formula & method & remark & log10 of the solute diffusion coefficient in cm²/s \\
\hline
antimony in silver at −1.5 GPa and 440 °C & PBEsol barriers and modes in the five-frequency model & positive pressure is hydrostatic tension & -13.86 \\
Zr in Al at 550 °C and +1.5 GPa & PBEsol barriers and modes in the five-frequency model & positive pressure is hydrostatic tension & -12.71 \\